Simulation summary

* polar orthorhombic HfO₂ [#29], V_O-F_O pair, charge 0, spin 1/2, on the O site with 3 Hf at a mean 2.10 Å and the O site with 4 Hf at a mean 2.18 Å, about C1 symmetry, nucleus: Hf with 5 O at 2.05 to 2.33 Å and 1 F at 2.33 Å, with the most spin: r2SCAN on HSE06 geometries (remark: the electron may be partly the host's own) ∫(ρ↑ − ρ↓) dV over the atom's Voronoi cell 0.235 electrons
* 4H-SiC, Cd_Si, 4H polytype, charge 0, spin 1, on the hexagonal site of Si, about Cs symmetry, nucleus: Cd with 4 C at 2.11 to 2.20 Å, part of the defect, 2.18 Å from the atom with the most spin: PBEsol on HSE06 geometries ∫(ρ↑ − ρ↓) dV over the atom's Voronoi cell 0.151 electrons